| crystal | space group | case | functional | remark | surface energy [J/m2] |
|---|---|---|---|---|---|
| Au3Ag2In | P-6m2 | (11-20) surface, 5.9 Å film | r²SCAN | doubtful: the cells may differ in a second way, such as a distortion that only some of them made, so their differences needn't come from the stated change | 0.73 |